Relaxed structures from a DFT study of interstitial V at the Frank partial of interstitial type in Si (Fd-3m)

They can include metastable forms and reference structures, such as a clean host or a free molecule. Learned potentials proposed many of the starting structures, and made any amorphous part.

The defect in the dipole's cell (Si624V, charge +3, net moment 2 μB), relaxed in r2SCAN:
625
Lattice="20.0514 -20.3168 -0.0005 20.2121 20.3168 -0.0013 0 0 15.3992" pbc="T T T"
Si 25.36 -12.386 0.023
Si 18.647 -9.754 0.019
Si 14.114 -9.165 0.004
Si 20.896 -9.006 0.04
Si 14.132 -6.773 0.043
Si 25.555 6.787 0.041
Si 18.796 9.018 0.039
Si 25.576 9.178 0.002
Si 21.045 9.764 0.018
Si 14.334 12.396 0.024
Si 25.37 -10.042 0.06
Si 27.656 -9.517 0.103
Si 27.646 -7.134 0.119
Si 20.918 -6.655 0.079
Si 29.912 -6.559 0.133
Si 23.196 -5.967 0.1
Si 16.366 -5.899 0.068
Si 23.236 -3.591 0.14
Si 16.379 -3.519 0.118
Si 11.8 -2.816 0.12
Si 18.656 -2.738 0.128
Si 21.029 2.751 0.127
Si 27.885 2.828 0.117
Si 23.306 3.532 0.117
Si 16.448 3.603 0.14
Si 23.322 5.912 0.066
Si 16.491 5.979 0.1
Si 9.774 6.563 0.133
Si 18.77 6.668 0.078
Si 12.04 7.141 0.119
Si 12.033 9.525 0.103
Si 14.32 10.051 0.059
Si 29.919 -4.16 0.179
Si 25.522 -2.882 0.167
Si 18.704 -0.366 0.191
Si 20.978 0.379 0.191
Si 14.163 2.894 0.167
Si 9.761 4.163 0.178
Si 25.509 -0.461 0.278
Si 14.174 0.473 0.278
Si 11.915 -0.298 0.424
Si 27.768 0.312 0.422
Si 8.307 -1.344 1.474
Si 31.387 1.363 1.472
Si 6.02 -1.137 1.6
Si 33.671 1.153 1.601
Si 19.758 -19.145 1.75
Si 35.847 -1.956 1.729
Si 33.747 -1.105 1.681
Si 5.966 1.127 1.661
Si 3.857 1.962 1.74
Si 37.826 1.99 1.74
Si 22.09 18.347 1.727
Si 19.941 19.16 1.745
Si 17.567 -15.987 1.837
Si 6.389 -4.773 1.841
Si 8.506 -3.642 1.84
Si 31.184 3.658 1.84
Si 33.305 4.781 1.838
Si 22.134 16.005 1.833
Si 24.123 -16.054 1.872
Si 19.762 -15.196 1.855
Si 13.082 -13.207 1.866
Si 26.442 -13.245 1.948
Si 19.756 -12.865 1.899
Si 15.263 -12.228 1.889
Si 21.99 -12.138 1.921
Si 15.272 -9.871 1.926
Si 10.806 -9.58 1.892
Si 17.5 -9.016 1.947
Si 10.857 -7.199 1.888
Si 33.33 -4.741 1.907
Si 35.624 -4.253 1.867
Si 6.368 4.744 1.901
Si 28.833 7.208 1.885
Si 22.192 9.027 1.946
Si 28.885 9.589 1.889
Si 24.419 9.885 1.924
Si 17.703 12.156 1.914
Si 24.431 12.242 1.887
Si 19.94 12.879 1.895
Si 13.248 13.25 1.948
Si 26.614 13.217 1.866
Si 19.941 15.21 1.854
Si 28.735 -10.436 2.032
Si 22.008 -9.803 1.962
Si 24.283 -9.177 1.987
Si 30.994 -7.492 2.042
Si 24.301 -6.814 2.022
Si 17.516 -6.655 1.988
Si 26.582 -6.198 2.047
Si 12.976 -6.034 1.971
Si 19.777 -5.88 2.008
Si 12.967 -3.598 2.035
Si 19.807 -3.517 2.049
Si 15.226 -2.737 2.05
Si 24.459 2.75 2.048
Si 19.877 3.53 2.048
Si 26.718 3.611 2.033
Si 19.91 5.893 2.007
Si 26.712 6.047 1.968
Si 13.105 6.208 2.048
Si 22.172 6.667 1.987
Si 15.386 6.825 2.022
Si 8.695 7.499 2.043
Si 15.407 9.189 1.986
Si 17.681 9.819 1.958
Si 10.952 10.443 2.032
Si 26.614 -3.79 2.082
Si 28.892 -3.147 2.138
Si 22.094 -2.785 2.067
Si 22.117 -0.409 2.123
Si 17.566 0.422 2.123
Si 17.59 2.798 2.067
Si 10.793 3.156 2.137
Si 13.071 3.8 2.083
Si 15.301 -0.342 2.176
Si 24.382 0.355 2.175
Si 28.804 -0.707 2.42
Si 10.882 0.718 2.421
Si 8.834 -0.074 3.336
Si 30.854 0.085 3.327
Si 5.037 -1.929 3.543
Si 34.658 1.946 3.547
Si 32.518 -1.589 3.574
Si 2.88 -1.158 3.645
Si 36.809 1.17 3.643
Si 7.165 1.595 3.58
Si 20.771 -18.339 3.678
Si 36.852 -1.142 3.651
Si 2.856 1.156 3.664
Si 18.935 18.349 3.675
Si 20.836 -15.996 3.774
Si 23.053 -15.256 3.799
Si 16.468 -15.221 3.765
Si 16.431 -12.9 3.809
Si 23.079 -12.941 3.843
Si 18.644 -12.094 3.827
Si 11.955 -10.237 3.818
Si 9.708 -6.547 3.803
Si 5.185 -4.22 3.755
Si 9.731 -4.155 3.788
Si 32.24 -3.877 3.821
Si 7.446 3.884 3.822
Si 29.955 4.168 3.786
Si 34.513 4.235 3.753
Si 29.983 6.558 3.801
Si 32.12 7.713 3.796
Si 27.738 10.243 3.816
Si 21.051 12.108 3.824
Si 27.787 12.609 3.795
Si 23.263 12.917 3.806
Si 16.614 12.952 3.839
Si 23.229 15.239 3.764
Si 16.647 15.266 3.792
Si 18.863 16.007 3.772
Si 25.359 -12.387 3.873
Si 25.369 -10.042 3.91
Si 18.647 -9.754 3.869
Si 14.114 -9.166 3.854
Si 20.895 -9.005 3.89
Si 14.132 -6.774 3.893
Si 20.918 -6.655 3.929
Si 16.366 -5.899 3.917
Si 23.322 5.911 3.915
Si 16.491 5.98 3.95
Si 18.769 6.67 3.928
Si 25.555 6.786 3.89
Si 18.794 9.022 3.887
Si 25.577 9.178 3.852
Si 21.044 9.768 3.867
Si 14.319 10.051 3.91
Si 14.334 12.395 3.872
Si 27.655 -9.516 3.953
Si 27.647 -7.133 3.968
Si 29.913 -6.556 3.981
Si 23.196 -5.967 3.95
Si 29.926 -4.157 4.026
Si 23.236 -3.591 3.989
Si 16.379 -3.519 3.968
Si 25.522 -2.882 4.016
Si 11.801 -2.816 3.97
Si 18.655 -2.738 3.978
Si 18.704 -0.366 4.041
Si 20.979 0.379 4.04
Si 21.029 2.751 3.977
Si 27.886 2.829 3.967
Si 14.163 2.894 4.017
Si 23.306 3.532 3.966
Si 16.449 3.604 3.989
Si 9.761 4.163 4.028
Si 9.774 6.562 3.982
Si 12.04 7.141 3.97
Si 12.033 9.524 3.953
Si 25.509 -0.461 4.127
Si 14.174 0.473 4.128
Si 11.915 -0.298 4.274
Si 27.766 0.314 4.268
Si 8.306 -1.344 5.32
Si 31.384 1.362 5.31
Si 6.019 -1.137 5.443
Si 33.668 1.151 5.447
Si 33.75 -1.108 5.476
Si 5.964 1.126 5.511
Si 19.756 -19.145 5.598
Si 35.849 -1.956 5.574
Si 3.855 1.962 5.587
Si 37.825 1.99 5.568
Si 22.089 18.347 5.582
Si 19.94 19.16 5.597
Si 24.122 -16.054 5.72
Si 17.566 -15.987 5.681
Si 19.761 -15.196 5.703
Si 13.082 -13.208 5.719
Si 19.755 -12.866 5.747
Si 15.263 -12.228 5.736
Si 10.807 -9.581 5.741
Si 10.857 -7.2 5.738
Si 6.388 -4.773 5.688
Si 33.33 -4.737 5.744
Si 35.625 -4.254 5.713
Si 8.506 -3.641 5.689
Si 31.185 3.657 5.685
Si 33.306 4.781 5.687
Si 28.833 7.207 5.737
Si 28.885 9.588 5.741
Si 24.431 12.242 5.734
Si 19.94 12.878 5.745
Si 26.613 13.217 5.715
Si 19.941 15.209 5.699
Si 22.135 16.005 5.683
Si 26.441 -13.245 5.797
Si 21.99 -12.138 5.77
Si 15.271 -9.871 5.776
Si 22.008 -9.803 5.812
Si 24.283 -9.177 5.837
Si 17.499 -9.016 5.797
Si 17.515 -6.655 5.838
Si 12.977 -6.034 5.821
Si 6.368 4.744 5.751
Si 26.712 6.047 5.819
Si 22.172 6.667 5.836
Si 22.192 9.027 5.794
Si 15.407 9.188 5.836
Si 17.682 9.817 5.811
Si 24.419 9.885 5.773
Si 17.705 12.153 5.768
Si 13.248 13.253 5.795
Si 28.736 -10.436 5.881
Si 30.994 -7.491 5.89
Si 24.301 -6.814 5.872
Si 26.582 -6.197 5.896
Si 19.777 -5.88 5.857
Si 26.613 -3.79 5.932
Si 12.967 -3.598 5.885
Si 19.807 -3.517 5.899
Si 22.094 -2.785 5.917
Si 15.226 -2.738 5.899
Si 17.59 2.798 5.917
Si 24.459 2.75 5.898
Si 19.877 3.53 5.897
Si 26.717 3.611 5.881
Si 13.071 3.8 5.933
Si 19.91 5.893 5.856
Si 13.105 6.207 5.898
Si 15.386 6.825 5.872
Si 8.695 7.499 5.892
Si 10.953 10.444 5.881
Si 28.892 -3.147 5.984
Si 22.116 -0.409 5.972
Si 15.301 -0.342 6.026
Si 17.566 0.422 5.973
Si 24.38 0.355 6.023
Si 10.792 3.155 5.987
Si 28.793 -0.707 6.267
Si 10.882 0.717 6.272
Si 8.833 -0.075 7.184
Si 30.84 0.099 7.171
Si 32.481 -1.598 7.344
Si 5.048 -1.929 7.391
Si 7.165 1.595 7.428
Si 34.665 1.925 7.396
Si 20.771 -18.335 7.524
Si 2.895 -1.156 7.488
Si 36.842 -1.131 7.496
Si 2.857 1.158 7.514
Si 36.823 1.177 7.481
Si 18.927 18.344 7.527
Si 20.839 -15.993 7.621
Si 23.056 -15.255 7.648
Si 16.466 -15.225 7.61
Si 5.187 -4.22 7.604
Si 9.731 -4.154 7.637
Si 29.959 4.162 7.634
Si 34.512 4.221 7.602
Si 32.118 7.716 7.644
Si 27.786 12.61 7.644
Si 23.231 15.237 7.611
Si 16.647 15.271 7.64
Si 18.865 16.003 7.621
Si 16.43 -12.902 7.656
Si 23.08 -12.94 7.692
Si 25.361 -12.386 7.723
Si 18.644 -12.096 7.675
Si 11.954 -10.235 7.668
Si 18.647 -9.755 7.718
Si 14.114 -9.166 7.703
Si 20.895 -9.006 7.74
Si 14.132 -6.774 7.743
Si 9.708 -6.546 7.652
Si 32.24 -3.887 7.668
Si 7.446 3.884 7.672
Si 29.983 6.555 7.653
Si 25.555 6.787 7.74
Si 18.796 9.018 7.738
Si 25.576 9.179 7.701
Si 21.045 9.764 7.716
Si 27.737 10.245 7.666
Si 21.054 12.104 7.671
Si 14.333 12.396 7.719
Si 23.265 12.915 7.656
Si 16.613 12.955 7.692
Si 25.37 -10.041 7.76
Si 27.657 -9.515 7.802
Si 27.648 -7.131 7.818
Si 20.917 -6.655 7.779
Si 29.914 -6.555 7.829
Si 23.196 -5.967 7.8
Si 16.366 -5.899 7.767
Si 23.235 -3.591 7.839
Si 16.379 -3.519 7.817
Si 11.8 -2.816 7.819
Si 18.656 -2.738 7.828
Si 21.029 2.751 7.827
Si 27.883 2.83 7.816
Si 23.305 3.532 7.815
Si 16.449 3.603 7.839
Si 23.321 5.912 7.765
Si 16.491 5.979 7.8
Si 9.774 6.563 7.832
Si 18.77 6.668 7.778
Si 12.04 7.141 7.819
Si 12.033 9.525 7.802
Si 14.319 10.051 7.76
Si 29.923 -4.154 7.876
Si 25.521 -2.882 7.865
Si 18.704 -0.366 7.89
Si 20.978 0.379 7.89
Si 14.163 2.894 7.867
Si 9.761 4.163 7.878
Si 25.503 -0.461 7.975
Si 14.175 0.473 7.978
Si 11.915 -0.298 8.123
Si 27.758 0.315 8.115
Si 8.308 -1.344 9.171
Si 31.395 1.342 9.172
Si 33.668 -1.175 9.271
Si 6.021 -1.137 9.296
Si 33.686 1.152 9.313
Si 35.855 -1.959 9.421
Si 5.966 1.126 9.36
Si 3.858 1.963 9.437
Si 37.828 2.001 9.405
Si 22.111 18.346 9.424
Si 19.967 19.169 9.421
Si 19.762 -19.137 9.45
Si 17.572 -15.977 9.527
Si 6.389 -4.773 9.539
Si 8.506 -3.641 9.539
Si 31.188 3.648 9.537
Si 33.299 4.784 9.523
Si 19.949 15.199 9.542
Si 22.14 16.003 9.531
Si 24.124 -16.053 9.57
Si 19.769 -15.193 9.552
Si 13.082 -13.201 9.568
Si 26.443 -13.244 9.647
Si 19.757 -12.862 9.596
Si 15.265 -12.228 9.585
Si 21.992 -12.137 9.62
Si 15.272 -9.871 9.625
Si 10.805 -9.579 9.591
Si 17.5 -9.016 9.646
Si 10.856 -7.198 9.588
Si 33.33 -4.735 9.599
Si 35.628 -4.255 9.569
Si 6.369 4.745 9.6
Si 28.831 7.208 9.586
Si 22.192 9.028 9.644
Si 28.884 9.589 9.59
Si 24.419 9.885 9.623
Si 17.707 12.15 9.616
Si 24.431 12.242 9.585
Si 19.944 12.87 9.593
Si 26.613 13.217 9.565
Si 13.25 13.251 9.645
Si 28.737 -10.434 9.731
Si 22.009 -9.802 9.662
Si 24.284 -9.176 9.687
Si 30.995 -7.488 9.74
Si 24.301 -6.813 9.721
Si 17.515 -6.655 9.688
Si 26.582 -6.197 9.746
Si 12.976 -6.034 9.671
Si 19.777 -5.88 9.707
Si 12.967 -3.598 9.735
Si 19.807 -3.517 9.749
Si 15.226 -2.738 9.749
Si 24.458 2.75 9.748
Si 19.877 3.529 9.748
Si 26.716 3.612 9.731
Si 19.91 5.892 9.706
Si 26.71 6.048 9.668
Si 13.105 6.207 9.747
Si 22.172 6.667 9.686
Si 15.386 6.825 9.721
Si 8.697 7.501 9.742
Si 15.407 9.188 9.686
Si 17.683 9.815 9.66
Si 10.955 10.446 9.731
Si 26.611 -3.79 9.781
Si 28.89 -3.145 9.834
Si 22.094 -2.785 9.767
Si 22.115 -0.409 9.822
Si 17.566 0.421 9.823
Si 17.59 2.797 9.767
Si 10.792 3.156 9.836
Si 13.071 3.8 9.783
Si 15.301 -0.342 9.876
Si 24.379 0.356 9.874
Si 28.781 -0.707 10.112
Si 10.882 0.718 10.121
Si 8.834 -0.074 11.034
Si 30.823 0.092 11.023
Si 5.046 -1.929 11.243
Si 34.686 2.04 11.248
Si 32.456 -1.602 11.269
Si 2.891 -1.156 11.345
Si 37.015 -1.174 11.35
V 34.763 -0.394 11.287
Si 36.883 1.189 11.346
Si 7.166 1.595 11.279
Si 20.778 -18.332 11.377
Si 2.862 1.158 11.362
Si 19.064 18.297 11.378
Si 20.84 -15.99 11.474
Si 23.058 -15.254 11.498
Si 16.495 -15.21 11.466
Si 16.436 -12.889 11.509
Si 23.081 -12.939 11.542
Si 18.651 -12.091 11.527
Si 11.953 -10.233 11.517
Si 9.708 -6.546 11.502
Si 5.187 -4.22 11.455
Si 9.731 -4.154 11.487
Si 32.244 -3.895 11.527
Si 7.446 3.884 11.522
Si 29.957 4.16 11.483
Si 34.512 4.316 11.461
Si 29.982 6.555 11.5
Si 32.117 7.717 11.495
Si 27.736 10.245 11.515
Si 21.054 12.105 11.524
Si 27.786 12.611 11.494
Si 16.616 12.949 11.541
Si 23.265 12.915 11.506
Si 23.232 15.237 11.464
Si 16.648 15.266 11.495
Si 18.878 15.966 11.474
Si 25.362 -12.384 11.573
Si 25.372 -10.04 11.61
Si 18.649 -9.751 11.568
Si 14.114 -9.166 11.553
Si 20.897 -9.004 11.59
Si 14.132 -6.774 11.592
Si 20.918 -6.654 11.629
Si 23.197 -5.966 11.65
Si 16.366 -5.899 11.617
Si 23.321 5.912 11.615
Si 16.491 5.979 11.649
Si 18.77 6.667 11.628
Si 25.554 6.787 11.59
Si 18.796 9.018 11.588
Si 25.576 9.178 11.551
Si 21.045 9.765 11.567
Si 14.32 10.051 11.609
Si 14.335 12.396 11.571
Si 27.658 -9.513 11.652
Si 27.649 -7.129 11.668
Si 29.916 -6.552 11.68
Si 29.922 -4.15 11.726
Si 23.235 -3.591 11.689
Si 16.379 -3.519 11.667
Si 25.521 -2.882 11.716
Si 11.801 -2.816 11.669
Si 18.655 -2.738 11.678
Si 18.704 -0.366 11.741
Si 20.978 0.379 11.74
Si 21.029 2.751 11.677
Si 27.882 2.829 11.666
Si 14.163 2.894 11.717
Si 23.305 3.532 11.666
Si 16.449 3.603 11.689
Si 9.761 4.163 11.728
Si 9.774 6.563 11.682
Si 12.04 7.141 11.669
Si 12.034 9.525 11.653
Si 25.502 -0.462 11.827
Si 14.174 0.473 11.828
Si 11.915 -0.298 11.973
Si 27.758 0.313 11.97
Si 8.308 -1.344 13.021
Si 31.379 1.351 13.007
Si 6.021 -1.137 13.146
Si 5.966 1.127 13.21
Si 33.665 1.167 13.152
Si 19.771 -19.137 13.298
Si 35.847 -1.934 13.271
Si 33.653 -1.153 13.294
Si 3.858 1.962 13.288
Si 37.837 1.994 13.303
Si 22.113 18.345 13.285
Si 19.969 19.17 13.323
Si 24.124 -16.053 13.421
Si 17.572 -15.981 13.391
Si 19.768 -15.195 13.405
Si 13.08 -13.196 13.419
Si 19.757 -12.864 13.449
Si 15.266 -12.226 13.44
Si 10.805 -9.579 13.441
Si 10.856 -7.198 13.437
Si 6.389 -4.773 13.389
Si 35.621 -4.238 13.405
Si 8.506 -3.641 13.389
Si 31.183 3.654 13.387
Si 33.296 4.791 13.406
Si 28.832 7.208 13.434
Si 28.884 9.589 13.439
Si 24.431 12.242 13.435
Si 19.944 12.869 13.448
Si 26.613 13.217 13.415
Si 19.95 15.199 13.413
Si 22.141 16.003 13.385
Si 26.443 -13.244 13.497
Si 21.992 -12.137 13.471
Si 15.272 -9.869 13.476
Si 22.009 -9.802 13.512
Si 24.284 -9.177 13.537
Si 17.5 -9.015 13.497
Si 17.516 -6.654 13.538
Si 12.976 -6.034 13.52
Si 33.329 -4.739 13.455
Si 6.369 4.745 13.45
Si 26.711 6.047 13.518
Si 22.172 6.667 13.536
Si 22.192 9.028 13.495
Si 15.407 9.188 13.536
Si 17.683 9.814 13.51
Si 24.419 9.885 13.473
Si 17.707 12.15 13.469
Si 13.25 13.249 13.497
Si 28.737 -10.434 13.581
Si 30.994 -7.489 13.591
Si 24.302 -6.813 13.571
Si 26.583 -6.197 13.597
Si 19.777 -5.879 13.557
Si 26.613 -3.79 13.632
Si 12.967 -3.598 13.584
Si 19.807 -3.516 13.599
Si 22.094 -2.785 13.617
Si 15.226 -2.738 13.599
Si 17.59 2.797 13.617
Si 24.458 2.75 13.598
Si 19.877 3.529 13.598
Si 26.717 3.611 13.583
Si 13.071 3.8 13.632
Si 19.91 5.892 13.556
Si 13.105 6.207 13.597
Si 15.386 6.824 13.571
Si 8.697 7.501 13.592
Si 10.954 10.445 13.581
Si 28.892 -3.146 13.688
Si 22.116 -0.409 13.673
Si 15.301 -0.342 13.725
Si 17.566 0.421 13.673
Si 24.38 0.355 13.726
Si 10.792 3.156 13.686
Si 28.795 -0.708 13.966
Si 10.882 0.718 13.971
Si 8.833 -0.075 14.886
Si 30.84 0.098 14.881
Si 5.05 -1.93 15.095
Si 7.165 1.595 15.129
Si 34.673 1.928 15.101
Si 20.776 -18.336 15.233
Si 32.471 -1.6 15.207
Si 2.897 -1.156 15.202
Si 36.842 -1.132 15.204
Si 2.861 1.158 15.213
Si 36.826 1.175 15.206
Si 18.927 18.344 15.225
Si 20.839 -15.993 15.327
Si 23.056 -15.255 15.349
Si 16.468 -15.223 15.318
Si 5.188 -4.221 15.306
Si 9.731 -4.154 15.337
Si 29.956 4.164 15.338
Si 34.514 4.224 15.304
Si 29.982 6.557 15.348
Si 32.116 7.718 15.348
Si 27.786 12.61 15.344
Si 23.232 15.237 15.317
Si 16.644 15.28 15.34
Si 18.864 16.004 15.322
Si 16.431 -12.901 15.36
Si 23.08 -12.941 15.393
Si 18.645 -12.095 15.377
Si 11.953 -10.232 15.367
Si 9.708 -6.546 15.353
Si 32.237 -3.9 15.379
Si 7.446 3.884 15.372
Si 27.737 10.244 15.365
Si 21.054 12.104 15.378
Si 23.265 12.915 15.357
Si 16.611 12.961 15.384
